Computed values

one N atom replacing one O atom in a-InGaZnO4 at a reduced density of 5.24 g/cm³, in place of an O atom that was bonded to Ga at 1.81 and 1.85 Å and Zn at 2.01 Å, Fermi level at the bottom of the conduction band, with 1/2 N2 and 1/2 O2 as references by HSE06 (relaxed in HSE06) (remark: a learned potential made the glass; not checked against measurements, and a related check on crystals missed; one site in one model; may include the glass's own relaxation) → formation energy in charge state +1 5.88 eV, formation energy in charge state 0 4.60 eV
Mo(CO)5 adsorbate on a tetragonal MoSi2(112) slab with Si termination and a pre-existing Cl adlayer of 2.4 atoms nm⁻², supercell area of 1.65 nm² by rev-vdW-DF2 (remark: this method missed its lab check on clean surfaces) → formation energy (reference phases: Mo(s), CH4(g), H2O(g), H2(g)) 8.52 eV, change in adsorption energy relative to the clean surface (positive = weaker binding) 0.10 eV